Simulation summary

the Σ25 (430)[001] symmetric tilt grain boundary in bcc W / DFT-PBEsol (remark: the same calculation in r2SCAN missed its lab check) / grain boundary energy 2.070 J/m²
the Σ3 (110)/(114)[1-10] asymmetric tilt grain boundary in bcc Mo / DFT-PBEsol (remark: the same calculation in r2SCAN missed its lab check) / grain boundary energy 1.671 J/m²
Σ5 [001] asymmetric tilt CSL boundary joining the (430) and (100) planes in fcc copper / RPBE (remark: the same calculation in r2SCAN missed its lab check) / grain boundary energy 0.820 J/m²
the Σ5 (110)/(7-10)[001] asymmetric tilt grain boundary in fcc Al / RPBE (remark: the same calculation in r2SCAN missed its lab check) / grain boundary energy 0.526 J/m²